Computed values

PBE predicts that rhombohedral CuMg6S7 (R-3m) has a ΔEf of -1.19 eV/atom.
PET-OMat-S (machine-learned potential) gives monoclinic NiPtRu2Si4 (Pm) a ΔEf of -0.58 eV/atom.
PBE+U gives monoclinic Na7Ni2O6Rb (C2/m) a ΔEf of -1.37 eV/atom.
LDA predicts that VNb3P4 (Pmm2) (remark: doubtful: it includes the strain energy of another functional's geometry) has a ΔEf of -1.02 eV/atom.